Simulation summary

A (010) slab of TiNiSi-type TiPtGe (7.7-Å-thick slab) was studied in DFT (LDA), where its WF equals 4.8 eV.

A (010) slab of Pd₄Cu₃In₂ (C2/m) (4.0-Å-thick slab) was studied in HISS, where its WF equals 4.7 eV.

Within DFT-r2SCAN, a thin film exposing the (110) face of Ti₃WIr₂ (thickness ≈ 9 Å, indexed as {110} in the underlying cubic cell, Ni substituted for the outermost Ir) is found to have a WF of 4.3 eV.

Within DFT-PBEsol, the (110) surface of CrTi2Te4 (C2/m) (7.2 Å film) is found to have a WF of 4.7 eV.

Within r2SCAN+rVV10, a (010) slab of Pb₃SSe₂ (C2/c) (6.4-Å-thick slab) is found to have a WF of 4.3 eV.

A (010) slab of Pd₅NiGeSi₂ (Amm2) (11.3-Å-thick slab) was studied in DFT-PBEsol, where its WF equals 4.8 eV.

Within r2SCAN+SOC, the (10-10) surface of Ti3TaSn2 (P-3m1) (12.1 Å film) is found to have a WF of 4.2 eV.

Within DFT-PBEsol, a (112̄0) slab of CsReF₆ (R3̄) (12.1-Å-thick slab) is found to have a WF of 5.5 eV.

Within DFT-r2SCAN, a (101̄1) slab of Ca₄Au₂Ge (R3̄m) (12.9-Å-thick slab) is found to have a WF of 2.7 eV.

A (101) slab of Ni₃CuAl₂ (P4/mmm) (8.2-Å-thick slab) was studied in v2-sregTM, where its WF equals 4.3 eV.

Within DFT-PBEsol, a (110) slab of LiNbIrAl (F4̄3m) (8.6-Å-thick slab) is found to have a WF of 3.7 eV.

A (101) slab of Zr₄NiBi₂ (I4/mcm) (9.2-Å-thick slab) was studied in DFT-r2SCAN, where its WF equals 3.5 eV.

The (110) surface of V3Al (P4/mmm) (6.5 Å film) was studied in SOGGA, where its WF equals 4.7 eV.

Within N12, a (100) slab of Pt₂Ni (I4/mmm) (5.4-Å-thick slab) is found to have a WF of 5.0 eV.

A (101) slab of Ta₂Al (I4/mcm) (5.9-Å-thick slab) was studied in r2SCAN+SOC, where its WF equals 4.2 eV.

A (001) slab of SrTcO₃ (C2/m) (12.3-Å-thick slab) was studied in DFT-PBEsol, where its WF equals 4.0 eV.

Within DFT-PBEsol, the (001) surface of LiO2 (Pa-3) (9.6 Å film) is found to have a WF of 5.4 eV.

A (100) slab of ScGeTe (P4/nmm) (5.7-Å-thick slab) was studied in DFT-HSE06, where its WF equals 4.4 eV.

Within DFT-HSE06, a thin film exposing the (110) face of CaMgYZn (t ≈ 10 Å, outermost Ca atoms replaced with Sc) (remark: doubtful: this k-mesh is coarse for a metal) is found to have a WF of 3.3 eV.

A sheet of TaSnSSe3 (Pm) (2 layers) was studied in DFT (LDA) (remark: doubtful), where its WF equals 5.5 eV.

Within r2SCAN+SOC, a (010) slab of Sc₃Rh (Pnma) (8.4-Å-thick slab) is found to have a WF of 3.0 eV.

A (110) slab of SrPtIn₄ (Cmcm) (13.2-Å-thick slab) was studied in DFT-PBEsol, where its WF equals 3.6 eV.

A nanosheet of gold difluoride (Cmce) (4-layer-thick film) was studied in r2SCAN+D4, where its WF equals 6.2 eV.

Within DFT-PBEsol, a (001) film of Sc3Ir2Ga4 (about 14 Å thick (on the ordered crystal's own axes), with Al for the outermost Ga) is found to have a WF of 4.3 eV.

Within vdW-DF3-opt2, a (100) slab of Pd₂Au₆Al (C2/m) (21.1-Å-thick slab) is found to have a WF of 5.3 eV.

Within BEEF-vdW, a (110) slab of Sr₂Pt₂GaAl (Ibam) (11.4-Å-thick slab) is found to have a WF of 3.3 eV.

A (001) slab of BaSr (Fd3̄m) (9.6-Å-thick slab) was studied in r2SCAN+SOC, where its WF equals 2.4 eV.

The (100) surface of HfCoSi (I4/mmm) (9.2 Å film) was studied in DFT-r2SCAN, where its WF equals 4.2 eV.

Within DFT-r2SCAN, a thin film exposing the (100) face of SrIrNiSb₂ (slab thickness of about 11 Å, indexed in the ordered cell, Ir atoms nearest the surface replaced with Ru) is found to have a WF of 3.9 eV.

Within DFT-r2SCAN, a (100) slab of VW₃N₄ (Imm2) (4.2-Å-thick slab) is found to have a WF of 4.2 eV.

Within MS-PBEl, a (001) slab of NbSn (Cmcm) (4.4-Å-thick slab) is found to have a WF of 4.0 eV.

A (001) slab of CrNi₂ (I4/mmm) (10.7-Å-thick slab) was studied in HISS, where its WF equals 4.2 eV.